Q: What does BLYP give for B2Nb in P6/mmm (in the WB2 lattice)?
A: The calculated band gap is 0.00 eV.
In the lab, unstrained B2Nb (AlB2 type, P6/mmm) shows a band gap of 0 eV (a metal, no gap).

Q: What does HSE06 give for GeNi2SiSr in I4mm?
A: The calculated band gap is 0.00 eV.

Task: estimate the WC result for PbSe2Sn3Te2 in Fmm2.
Answer: calculated band gap 0.00 eV

Q: What does HSE06 give for IrNi2PtTi2Zn2 in P-4m2?
A: The calculated band gap is 0.00 eV.

Q: What does PBEsol give for GaNiPtSc in P6_3mc?
A: The calculated band gap is 0.00 eV.

Q: What does GW (G₀W₀@r2SCAN) give for C3H6MoN2O6 in P2_1/m (at 4.5 GPa)?
A: The calculated band gap is 4.94 eV.

Q: What does HSE06 give for AgAlSe4Zr in I-4?
A: The calculated band gap is 2.44 eV.

Q: What does HSE06 give for BiBrClO4SbSr2 in Pm?
A: The calculated band gap is 4.53 eV.

Q: What does LC-ωPBE give for MgSeSnTe in P6_3mc (in the CdSnSeTe lattice)?
A: The calculated band gap is 5.19 eV.

Task: estimate the PBEsol result for Ca2HfBiO6 in R3.
Answer: calculated band gap 0.00 eV

Task: estimate the HSE06 result for In2O7Si2 in Fd-3m (shear strain of +5.4% between the [001] and [110] directions).
Answer: calculated band gap 3.83 eV

Q: What does PBEsol give for CsIO2 in C2/c?
A: The calculated band gap is 1.41 eV.

Q: What does r²SCAN give for AgBaScSe3 in P2_1/m ((001) in-plane biaxial strain of +0.8%)?
A: The calculated band gap is 0.96 eV.

Task: estimate the PBEsol+DMFT result for Ti2CoNiSi2 in R3m (+3% biaxial strain in the (0001) plane, other dimensions held).
Answer: calculated band gap 0.00 eV

Q: What does HISS give for AsNpS in P4/nmm ((001) in-plane biaxial strain of +1%)?
A: The calculated band gap is 0.00 eV.

Q: What does HSE06 give for SrO2 in Pnma (+1.6% biaxial strain in the (001) plane, other dimensions held)?
A: The calculated band gap is 4.32 eV.

Q: What does LDA give for CaCdO6SeZn in R3 (remark: doubtful: the cells may differ in a second way, such as a distortion that only some of them made, so their differences needn't come from the stated change)?
A: The calculated band gap is 1.76 eV.

Task: estimate the HSE06 result for AgCaSb in Pnma ((001) in-plane biaxial strain of +0.5%).
Answer: calculated band gap 0.48 eV

Task: estimate the TASK result for Pd7V3 in C2/m (AFM stacking of FM (010) layers).
Answer: calculated band gap 0.00 eV

Q: What does GW (G₀W₀@r2SCAN) give for γ-InSe in R3m (+2.4% biaxial strain in the (10-10) plane, other dimensions held)?
A: The calculated band gap is 1.38 eV.
When unstrained InSe (γ, R3m) is measured, the band gap is 1.25 eV (single crystal, 298 K, PL peak energy, exfoliated multilayer flake about 20 nm thick, photoluminescence).

Q: What does HSE06 give for CaHfSe3 in Amm2?
A: The calculated band gap is 0.66 eV.

Task: estimate the HSE06+D3(BJ) result for C3F6 in P-1 (at 4 GPa).
Answer: calculated band gap 6.54 eV

Q: What does DD-RSH-CAM give for post-aragonite CCaO3 (at 6 GPa)?
A: The calculated band gap is 8.68 eV.

Q: What does HSE06 give for Mg2S4Si in P-3m1?
A: The calculated band gap is 3.37 eV.

Task: estimate the HLE17 result for In7NP6 in I-4m2.
Answer: calculated band gap 0.55 eV

Q: What does HSE06@PBE give for AsF4K in Pmn2_1?
A: The calculated band gap is 6.39 eV.

Q: What does HSE06+D3 give for Zr2PdS6 in P-1?
A: The calculated band gap is 1.50 eV.

Q: What does HSE06 give for Ta3NbSn2Se12 in P1?
A: The calculated band gap is 1.10 eV.

Q: What does rev-vdW-DF2 give for CH4P2Se in P21212 (at 0.5 GPa)?
A: The calculated band gap is 0.77 eV.

Task: estimate the TM result for AlCu2Se4Tl in Aem2.
Answer: calculated band gap 0.00 eV

Task: estimate the r2SCAN-L result for BCo6Hf2 in Fm-3m.
Answer: calculated band gap 0.00 eV

Task: estimate the r²SCAN result for Al12CoPt3 in P4/mmm ((001) in-plane biaxial strain of -2.25%, no out-of-plane cell relaxation).
Answer: calculated band gap 0.00 eV